{"compound": "CsRbMg2Bi2", "space_group": "P4mm", "system": "neutral missing bismuth atom (site 1 of 2), 24 atoms per supercell", "method": "DD-r²SCANH", "remark": "doubtful", "total magnetization of the cell [Bohr magnetons]": 1}
{"compound": "TiVN", "space_group": "P3m1", "system": "neutral missing nitrogen atom, 27-atom host supercell, chemical potentials taken from the elemental phases", "method": "HSE06", "remark": "doubtful: it includes the strain energy of another functional's geometry", "energy of formation [eV]": 4.23}
{"compound": "InNiF6", "space_group": "R-3", "system": "lead substituting for indium, 1 of 4 replaced", "method": "r2SCAN", "remark": "doubtful", "total magnetization of the cell [Bohr magnetons]": 11, "max. atomic spin moment ms [Bohr magnetons]": 2.222}
{"compound": "GaAlAs2", "space_group": "Pm", "system": "neutral As vacancy (site 6 of 6), 48-atom cell", "method": "HSE06", "calculated largest gap near EF [eV]": 0.891, "calculated ε(lowest unoccupied) − ε(highest occupied) [eV]": 0.000}
{"compound": "TaZn7", "space_group": "Fm-3m", "system": "mercury substituting for zinc (next to 12 Zn), 1 of 28 replaced", "method": "HSE06", "energy of substitution [eV]": 0.41}
{"compound": "Hf5Pt3", "space_group": "I4/mcm", "system": "neutral platinum on the hafnium site (4-fold site), 32-atom supercell, Hf-rich conditions", "method": "PBEsol", "energy of formation [eV]": 1.73}
{"compound": "Cu2MnSiS4", "space_group": "I-42m", "system": "(100)-oriented surface, thickness t = 13.2 Å", "method": "PBEsol", "calculated Eg [eV]": 0.00}
{"compound": "InAl3P4", "space_group": "Pm", "system": "neutral indium on the phosphorus site (site 1 of 4), 32-atom host supercell, chemical potentials taken from the elemental phases", "method": "MACE-MPA-0 (machine-learned potential)", "energy of formation [eV]": 2.56}
{"compound": "RhPtPd4", "space_group": "C2/m", "method": "PBEsol+DMFT", "calculated Eg [eV]": 0.00}
{"compound": "Co2NiCu2", "space_group": "I4mm", "method": "vdW-DF-cx", "remark": "doubtful: it includes the strain energy of another functional's geometry", "ΔEf [eV per atom]": 0.12}
{"compound": "WC-type ZrSe", "space_group": "P-6m2", "system": "(11-20) surface, 10.6 Å film", "method": "PBEsol", "calculated Eg [eV]": 0.00}
{"compound": "Hf3Zr3CN5", "space_group": "P3m1", "system": "neutral missing hafnium atom (site 1 of 3), 36 atoms per supercell", "method": "HSE06", "average DOS within approximately ±0.4 eV of the Fermi level [states/eV per atom]": 0.203}
{"compound": "NiAu4Sn10", "space_group": "R-3m", "method": "MACE-MPA-0 (machine-learned potential)", "Hill-averaged shear modulus GH [GPa]": 11.94, "Young's modulus (Voigt–Reuss–Hill average) [GPa]": 33.88, "elastic modulus C11 [GPa]": 86.86, "elastic modulus C12 [GPa]": 59.81, "elastic modulus C13 [GPa]": 65.04, "elastic modulus C33 [GPa]": 75.25}
{"compound": "CoPtNi3", "space_group": "R3m", "system": "(11-20)-oriented surface, thickness t = 7.7 Å", "method": "HSE06", "calculated Eg [eV]": 0.00}
{"compound": "Li2O", "space_group": "P4_2/mnm", "system": "(001)-oriented surface, thickness t = 10.7 Å", "method": "LDA", "IP [eV]": 5.18}
{"compound": "NbWPd2Si2", "space_group": "P2_1/m", "system": "(010)-oriented surface, thickness t = 7.4 Å", "method": "PBEsol", "average DOS within approximately ±0.2 eV of the Fermi level [states/eV per atom]": 0.707}